formula  space group  case  functional  remark  result
gaseous SiMe3(dmp)  -  name: (3-dimethylaminopropyl)trimethylsilane  binary-encounter-Bethe (BEB) theory on G0W0 levels//ωB97X-D3(BJ)  this method missed its lab check  peak total electron-impact ionization cross section 30.7 Å²
zinc-blende gallium phosphide  -  Pt dopant on a Ga site, total magnetic moment 0 μB for q = -1 and 1 μB for q = -2  DD-r2SCAN  the spin is unsure; a lower electronic state was found; other motions may carry the capture; the carrier changes its orbital on the way; such barriers missed their lab check, and real ones can be far lower  Marcus capture barrier (hole capture at charge -2) 1.53 eV
ordered Mg0.75Cd0.25Te  P-43m, cubic  Bi dopant on a Te site, ordered structure, atoms exchanged with the bulk elements  r2SCAN+rVV10 with HSE06 band edges  not checked against measurements  formation energy with Fermi level in mid gap 2.53 eV; most stable charge with Fermi level in mid gap -1 e
dissociation of adsorbed HI into adsorbed H and I on Ru(0001) with 2.9 preadsorbed CH2CHCH2 per nm²  -  lateral cell area: 1.02 nm²  harmonic transition-state theory on rev-vdW-DF2  this method missed its lab check on clean surfaces' barriers; any barrier to entering the layer is left out  log10 of the reaction probability per collision from the gas (300 °C, if the layer doesn't block it) 0.0
HF attack with H3O⁺ on the Ge-Ge bond of Ge(OH)3-GeH3 in aqueous solution (germanium cluster model)  -  3 extra explicit H2O, [preassociated etchant] = 1 M, associative mechanism  ωB97M-V/SMD//B3LYP-D4  this method missed its lab check; ωB97M-V's barriers for Ge and SiGe are far above those from measured etch rates  gas-phase electronic part of the Gibbs energy barrier at 25 °C 127.0 kJ/mol; continuum solvation part of the Gibbs energy barrier at 25 °C -27.9 kJ/mol; zero-point part of the Gibbs energy barrier at 25 °C 17.5 kJ/mol; thermal enthalpy part of the Gibbs energy barrier at 25 °C -3.7 kJ/mol; entropic (-TΔS) part of the Gibbs energy barrier at 25 °C 62.9 kJ/mol
ordered Mg0.125Zn0.875Se  F-43m, cubic  Ti interstitial defect, ordered alloy, under the most favorable growth conditions for the defect, Δμ_Ti = -0.95 eV relative to the elemental phase  r2SCAN with HSE06 band edges  a lower state may be missing; not checked against measurements  formation energy with Fermi level at valence band top (charge +2) -0.64 eV; formation energy with Fermi level at valence band top (charge +1) 0.85 eV; formation energy with Fermi level in mid gap 1.86 eV
tetragonal STO  -  Ir dopant on a Ti site, charge +1, spin 1, about C1 symmetry, nucleus: Ti with 6 O at 1.86 to 2.11 Å, 3.99 Å from the atom with the most spin, mean of 2 alike  HSE06 hybrid DFT  some of the distortion may be the host's own  net spin on the atom (in its Voronoi cell) -0.002 electrons; net p spin on the atom (in its PAW sphere) -0.001 electrons; net d spin on the atom (in its PAW sphere) -0.002 electrons
vitreous GeSe  -  reaction Ge-Se + CH3OH → Ge-OCH3 + H-Se of one molecule with one Ge-Se bond, at one 2.58 Å bond picked as typical, with the attacked Ge bonded to 2 Se and 1 Ge, and the leaving Se to 3 Ge at angles of 92° and 93° to the bond  r2SCAN+rVV10  a learned potential made the glass  calculated gap of the cell at Γ (before the molecule comes) 0.94 eV; calculated gap of the cell at Γ (with the molecule beside it, before it reacts) 0.88 eV; calculated gap of the cell at Γ (at the transition state) 0.88 eV; calculated gap of the cell at Γ (in the product) 0.82 eV
amorphous multicomponent oxide with In, Ga and Zn cations in a mole ratio of 3:2:1  -  O atom (bonded to 2 In and 1 Ga; 2.88 Å from the defect) at an O vacancy holding one H (charge +1; as H on metal; the missing O was bonded to 1 In, 1 Ga and 2 Zn; nearest metals Ga at 1.9 Å, Zn at 2.3 Å, In at 2.5 Å, Zn at 2.6 Å and Ga at 3.2 Å)  LAK on r2SCAN geometries  such values missed their lab check; a learned potential made the glass; includes a lasting rearrangement of the glass  quadrupole coupling C_Q of ¹⁷O 3.30 MHz
titanium monosilicide  Pnma, orthorhombic  Nb dopant on a Ti site, Δμi ≤ 0 and vacancy E_f ≥ 0 as the only bounds on the rich limits, no limits from other compounds  r2SCAN meta-GGA  not checked against measurements  solution energy (Ti-rich, Nb from bulk Nb) 0.25 eV; solution energy (Si-rich, Nb from bulk Nb) -1.36 eV
hafnon (hafnium silicate)  -  P–P complex (P_Si–P_Si), charge +1, spin 1/2, about C1 symmetry, nucleus: Hf with 8 O at 2.10 to 2.37 Å, 3.52 Å from the atom with the most spin  r2SCAN on HSE06 geometries  this charge is never the stable one  net spin on the atom (in its Voronoi cell) 0.011 electrons
gas-phase ion-pair formation e⁻ + SiCpMe3 → SiCpMe2⁺ + CH3⁻ + e⁻  -  -  CCSD(T)//ωB97X-D3(BJ)  not checked against measurements  thermochemical threshold energy at 0 K 9.44 eV
pristine Nb(110) surface  -  reaction Ti(NMe2)4 → Ti(NMe2)3* + NMe2* (dissociative adsorption), lateral cell area of 1.23 nm²  r2SCAN+rVV10  its electronic state is in doubt  Bader charge of the reacting Nb atom at the transition state 0.12 e; Bader charge of the reacting Ti atom at the transition state 1.64 e; Bader charge of the reacting N atom at the transition state -1.25 e
polar orthorhombic HfO2 (space group 29) with cation-site Ag at 6.25% and compensating O vacancies on 4.69% of the O sublattice  -  zero external stress, one Hf30Ag2O61 SQS supercell, one domain, index 1 for the long axis and 3 for the polar axis, pointing along P relative to fluorite  r2SCAN meta-GGA  not checked against measurements  piezoelectric constant d33,f of a clamped film (along c) -1.69 pm/V
hydroxylated wurtzite ZnO(0001), with 5.6 bridging OH per nm²  -  surface O atom (bonded to H and 2 Zn; accepting an H bond from O; 0.3 Å above the adsorbate-free surface's top heavy atom) beside reacted HCl (split into Cl (on Zn) and H (on O)), coverage 0.92 per nm²  r2SCAN on r2SCAN+rVV10 geometries  the slab has an unscreened polarization field; other products may be lower  Bader charge of O (ground state) -1.28 e; Bader charge of O (with the core hole, counting its charge) -0.82 e
aminated monoclinic HfO2(001), with 3.8 bridging NH2 and 3.8 bridging OH per nm²  -  surface Hf atom (bonded to 5 O and N, and to O of the adsorbate; 1.2 Å below the adsorbate-free surface's top heavy atom) beside intact adsorbed EtOH, coverage 0.95 per nm²  r2SCAN on r2SCAN+rVV10 geometries  the surface is metastable, as it has a lower form  Bader charge of Hf (ground state) 2.61 e; Bader charge of Hf (with the core hole, counting its charge) 2.75 e